Calculated properties

Q: What does DFT (PBE) give for Nb3ZrHfCN4 [Imm2] (ε_biax = -1% in the (001) plane)?
A: The electronic density of states near the Fermi level (within about 0.2 eV) is 0.410 states/eV per atom, the strain energy per atom is 3.584 meV per atom and the average in-plane stress (σxx + σyy)/2 (tensile > 0) is -4.821 GPa.

Task: estimate the SCAN result for ordered WS1.5Se0.5 [Cm] (remark: doubtful: it includes the strain energy of another functional's geometry).
Answer: energy relative to the ordered Pmn21 structure 4.942 meV per atom

Task: estimate the PBE+D3(BJ) result for Sn2TiS4Se2 [P-3m1] (ε_biax = -1.6% in the (0001) plane).
Answer: lattice strain Δd/d0 of the (0001) planes 1.110 %

Task: estimate the PET-OMat-S (machine-learned potential) result for CSi7 [P-43m].
Answer: calculated Vickers hardness (empirical relation) 9.793 GPa, vL (polycrystal) 8.740 km s⁻¹, polycrystalline shear wave velocity 5.123 km s⁻¹ and θD from the mean sound velocity 651.0 K

Task: estimate the PET-OMat-S+D3(BJ) (machine-learned potential) result for SnMg2SiN4 [I-4].
Answer: formation energy per atom -0.9 eV per atom

Q: What does GFN1-xTB (tight binding) give for BN [P-6m2] ([11-20] axis strained uniaxially by -0.5%)?
A: The lowest optical phonon frequency at Γ (imaginary shown as negative) is 11.34 cm^-1.

Q: What does rVV10 give for ordered W0.25Mo0.75O3 [Pm] (ε_biax = -1.2% in the (001) plane) (remark: without LO-TO splitting)?
A: The ω_max(Γ) is 1011 cm^-1.

Q: What does optB88-vdW give for HfVSiN [R3m]?
A: The calculated E_gap is 0.0 eV.

Q: What does DFT (LDA) give for AlGaYN3 [P3m1] (remark: doubtful)?
A: The harmonic average of the effective mass of holes over crystal directions is 1.022 m_e.

Task: estimate the HSE06@PBE result for α-MgSO4 (shear strain of +1.8% between the [010] and [100] directions).
Answer: calculated E_gap 7.5 eV

Task: estimate the DFT (PBEsol) result for In2CTe [R3m] (ε_biax = +0.5% in the (0001) plane).
Answer: lattice parameter a 3.967 angstrom, lattice parameter c 21.63 angstrom, ρ 6.239 g/cm^3, mean NN distance 2.365 angstrom, shortest In nearest-neighbour distance 2.173 angstrom and maximum first-shell bond length around indium 2.315 angstrom

Q: What does DFT (PBEsol) give for Sc2BiTiO6 [R3]?
A: The formation energy per atom is -2.8 eV per atom.

Task: estimate the DFT (PBE) result for Sn2Ge5Pb [P3m1].
Answer: formation energy per atom 0.2 eV per atom

Task: estimate the DFT (PBE) result for ordered Zr0.25Ti0.75O2 [C222] ([010] axis strained uniaxially by +1%).
Answer: strain energy per atom 0.340 meV per atom and σ (uniaxial, tension positive) 1.051 GPa

Task: estimate the DFT (PBE) result for Ni5CuFe2 [Pmmm] (ε_biax = +1% in the (001) plane).
Answer: net spin moment 1.1 μB/atom

Task: estimate the HSE06@PBE result for AlB3N4 [Amm2].
Answer: calculated lowest direct band-gap energy E_dir 4.374 eV